Computed values

According to LDA, In1 W3 (Fm3̄m, cubic) (remark: doubtful: it includes the strain energy of another functional's geometry) has a ΔH_mix from the Im3̄m end members W and In of 550.9 meV per atom.